monoclinic AlGaSn₂Te₂ in P2/m
functional: rVV10
near-Fermi-level density of states (DOS, window half-width ≈ 0.4 eV): 0.159 states/eV per atom
modulus of rigidity (Hill average): 13.19 GPa
Young's modulus (Voigt–Reuss–Hill average): 34.13 GPa
max. Γ phonon freq. (computed cell): 307.6 cm-1
energy of mixing ΔE_mix (reference states: GaSnTe and AlSnTe, both in space group R3̄m): -3.912 meV/atom
isotropic Poisson ratio (VRH): 0.293

(100) tetragonal Nb₂Pd surface in I4/mcm, 6.3 Å thick
functional: DFT (LDA)
near-Fermi-level density of states (DOS, window half-width ≈ 0.2 eV): 1.229 states/eV per atom

orthorhombic Ta₄NbMo₃ in Pmmm, neutral vacant Nb site (VNb), 32 atoms per supercell
functional: DFT (r2SCAN)
average outward relaxation of the first-neighbor shell around the defect: -0.070 Å
maximum atomic displacement in the host lattice: 0.079 Å

orthorhombic CsPb₂Cl₅ in Immm
functional: DFT (r2SCAN)
unit-cell parameter a: 4.366 Å
cell length b: 7.432 Å
lattice parameter c: 15.44 Å
D_calc: 4.802 g cm⁻³
mean nearest-neighbor separation: 2.980 Å
minimum interatomic distance: 2.788 Å